DFT results

## ordered W0.5Mo0.5Si2, (100) slab, approximately 8 Å in thickness, {001}-oriented in the parent tetragonal frame, arsenic in place of the outermost silicon
PBEsol results
average nearest-neighbour interatomic distance: 2.613 Å
z_max − z_min of the atomic positions: 6.770 Å
dNN between a substituted site and the rest of the film: 2.673 Å

## Co8IrAg2Cu in Pm
r2SCAN results
net magnetic moment μ: 1.27 μB/atom

## Sb2Te3 in R-3m, sheet, 3 layers
PET-OMat-S+D3(BJ) (machine-learned potential) results
energy of cleavage: 0.39 J m-2

## wurtzite InN in P63mc, (11-20) surface, 5.4 Å film
r2SCAN results
average nearest-neighbour interatomic distance: 2.097 Å
extent of the slab's atomic coordinates along the surface normal: 3.626 Å
shortest interatomic distance: 2.069 Å

## Li4CuAgAu2O4 in Fmm2
SevenNet-0 (machine-learned potential) results
cell volume per atom: 13.1 Å3/atom

## Mo2SSe3 in Pmn21, sheet, 2 layers
PET-MAD-S 1.6+D3(BJ) (machine-learned potential) results
energy of cleavage: 0.45 J m-2

## fcc Ru, (110) surface plane, d_slab = 8.0 Å
optB86b-vdW results
electronic density of states near the Fermi level (within about 0.2 eV): 1.221 states/eV per atom

## Na2NiO2 in C2/m, substitutional Cu on the Ni site (Cu_Ni), 1/7 substitution
r2SCAN+rVV10 results
net spin magnetisation per cell: 1 Bohr magnetons
largest single-site spin moment (m_max): 0.617 Bohr magnetons

## Pb2SnS2Se in P3m1, neutral S on the Pb site (S_Pb) (next to 3 S and 3 Se), calculated in a cell of 24 atoms
PBE results
computed largest energy gap near the Fermi level: 0.294 eV
computed ε(lowest unoccupied) − ε(highest occupied): 0.294 eV

## AuGaAl in R-3m
PET-MAD-S 1.6 (machine-learned potential) results
elastic tensor component C44: 23.53 GPa

## Hf2ZrTi3H6 in Pm
revPBE results
electronic density of states near the Fermi level (within about 0.4 eV): 0.589 states/eV per atom

## Sc2LaAlO6 in R3, substitutional Sn on the Al site (Sn_Al), 1/4 substitution
PBE results
cell length a: 5.497 Å
lattice parameter c: 14.49 Å
average distance from the impurity site to the 6 nearest atoms: 2.269 Å
per-atom volume change ΔV/V0: 2.957 %

## SnGe4SeTe4 in R3m, (11-20) surface plane, d_slab = 8.4 Å
r2SCAN results
electron affinity: 4.06 eV

## TiNbO4 in Cmmm, (100) surface plane, d_slab = 10.0 Å
PBE results
surface energy γ: 0.77 J m-2

## Al4HfZrC5 in R3m, neutral Al vacancy (site 3 of 4), 33-atom cell
PBEsol results
electronic density of states near the Fermi level (within about 0.4 eV): 0.267 states/eV per atom

## ordered Ta0.5Nb0.5Te4 in P422, neutral Nb vacancy (V_Nb), 40 atoms per supercell, pure elements as reference
r2SCAN results
remark: doubtful: it includes the strain energy of another functional's geometry
formation enthalpy: 2.06 eV